DFT results

[r2SCAN + SOC] K₂MgP₂S₆ in P2₁/c, #14: valence spin splitting = 0.00 meV, valence spin splitting coefficient α = 0.00 eV Å, conduction spin splitting = 0.00 meV, conduction spin splitting coefficient α = 0.00 eV Å
[r2SCAN + SOC] MgAl₄O₇ in C2/c, #15: valence spin splitting = 0.00 meV, valence spin splitting coefficient α = 0.00 eV Å, conduction spin splitting = 0.00 meV, conduction spin splitting coefficient α = 0.00 eV Å
[r2SCAN + SOC] MgZnTe2 in Pmc21: valence spin splitting = 0.00 meV, valence spin splitting coefficient α = 0.06 eV Å, conduction spin splitting = 0.00 meV, conduction spin splitting coefficient α = 0.18 eV Å
[r2SCAN + SOC] Rb₂InBr₅ in I4mm, #107: valence spin splitting = 63 meV, conduction spin splitting = 0.00 meV
[r2SCAN + SOC] TlCO₃ in R3̄, #148: valence spin splitting = 0.00 meV, valence spin splitting coefficient α = 0.00 eV Å, conduction spin splitting = 0.00 meV, conduction spin splitting coefficient α = 0.00 eV Å
[r2SCAN + SOC] NaGaCr₂O₈ in C2/m, #12: valence spin splitting = 0.00 meV, valence spin splitting coefficient α = 0.00 eV Å, conduction spin splitting = 0.00 meV, conduction spin splitting coefficient α = 0.00 eV Å
[r2SCAN + SOC] Ga₂(HPO₃)₃·4H₂O in P2₁, #4: valence spin splitting = 2 meV, conduction spin splitting = 0.00 meV
[r2SCAN + SOC] RbLaMgCl6 in P-31c: valence spin splitting = 0.00 meV, valence spin splitting coefficient α = 0.00 eV Å, conduction spin splitting = 0.00 meV, conduction spin splitting coefficient α = 0.00 eV Å
[r2SCAN + SOC] SrPdTe in P63/mmc: valence spin splitting = 0.00 meV, valence spin splitting coefficient α = 0.00 eV Å, conduction spin splitting = 0.00 meV, conduction spin splitting coefficient α = 0.00 eV Å
[r2SCAN + SOC] C21H15BiO6 in R3: valence spin splitting = 0.00 meV, conduction spin splitting = 98 meV
[r2SCAN + SOC] Hf₂(PO₄)₂(SeO₄) in Cc, #9: valence spin splitting = 0.00 meV, conduction spin splitting = 0.00 meV, conduction spin splitting coefficient α = 0.06 eV Å
[r2SCAN + SOC] Rb₃Sc₂Cl₉ in R3̄c, #167: valence spin splitting = 0.00 meV, valence spin splitting coefficient α = 0.00 eV Å, conduction spin splitting = 0.00 meV, conduction spin splitting coefficient α = 0.00 eV Å
[r2SCAN + SOC] Cs₂SiSeS₂ in C2/m, #12: valence spin splitting = 0.00 meV, valence spin splitting coefficient α = 0.00 eV Å, conduction spin splitting = 0.00 meV, conduction spin splitting coefficient α = 0.00 eV Å
[r2SCAN + SOC] tetragonal copper(I) sulfide: valence spin splitting = 10 meV, conduction spin splitting = 0.00 meV, conduction spin splitting coefficient α = 0.05 eV Å
[r2SCAN + SOC] Ca₂TeAt₂ in P3̄m1, #164: valence spin splitting = 0.00 meV, valence spin splitting coefficient α = 0.00 eV Å, conduction spin splitting = 0.00 meV, conduction spin splitting coefficient α = 0.00 eV Å
[r2SCAN + SOC] BaAgIrF₆ in P312, #149: valence spin splitting = 56 meV, conduction spin splitting = 0.00 meV
[r2SCAN + SOC] RbIrS₂ in R3m, #160: valence spin splitting = 14 meV, conduction spin splitting = 39 meV
[r2SCAN + SOC] C8H11N3O6S in P-1: valence spin splitting = 0.00 meV, valence spin splitting coefficient α = 0.00 eV Å, conduction spin splitting = 0.00 meV, conduction spin splitting coefficient α = 0.00 eV Å
[r2SCAN + SOC] RbSrI₂Br in P4/mmm, #123: valence spin splitting = 0.00 meV, valence spin splitting coefficient α = 0.00 eV Å, conduction spin splitting = 0.00 meV, conduction spin splitting coefficient α = 0.00 eV Å
[r2SCAN + SOC] KCo₅S₈ in C2/m, #12: valence spin splitting = 0.00 meV, valence spin splitting coefficient α = 0.00 eV Å, conduction spin splitting = 0.00 meV, conduction spin splitting coefficient α = 0.00 eV Å
[r2SCAN + SOC] AgCO₂N₆ in P2/c, #13: valence spin splitting = 0.00 meV, valence spin splitting coefficient α = 0.00 eV Å, conduction spin splitting = 0.00 meV, conduction spin splitting coefficient α = 0.00 eV Å
[r2SCAN + SOC] C₉H₁₈N₂O₃S in P1̄, #2: valence spin splitting = 0.00 meV, valence spin splitting coefficient α = 0.00 eV Å, conduction spin splitting = 0.00 meV, conduction spin splitting coefficient α = 0.00 eV Å
[r2SCAN + SOC] UOBr₄ in I4/m, #87: valence spin splitting = 0.00 meV, valence spin splitting coefficient α = 0.00 eV Å, conduction spin splitting = 0.00 meV, conduction spin splitting coefficient α = 0.00 eV Å
[r2SCAN + SOC] Ca2ThSi8O20 in I422: valence spin splitting = 0.00 meV, conduction spin splitting = 0.00 meV